Computed values

amorphous InGaZnO4 of low density (5.53 g/cm³), Zn atom (bonded to 4 O; 3.63 Å from the defect) at an O vacancy holding one H (charge -1; as H on metal; the missing O was bonded to 1 Ga and 2 Zn; nearest metals Ga at 1.6 Å, Zn at 2.4 Å, Zn at 2.8 Å, Zn at 3.3 Å and Ga at 3.3 Å) by DFT-r2SCAN (remark: such values missed their lab check; a learned potential made the glass; metals trap two of the electrons, and in HSE06 such forms are almost never as stable as charge +1) -> ⁶⁷Zn quadrupole coupling constant (C_Q) 23.8 MHz, asymmetry η_Q of the quadrupole coupling tensor 0.81